DFT results

With PET-MAD-S 1.6 (machine-learned potential), we obtain for OsPd4Ru2 (C2/m, monoclinic) a cell volume per atom of 14.3 Å^3/atom.

With r2SCAN, we obtain for a (101) slab of La2O5Se2Ta2 (I4/mmm, tetragonal) (8.0 Å thick) a valence band maximum below the vacuum level of 4.99 eV.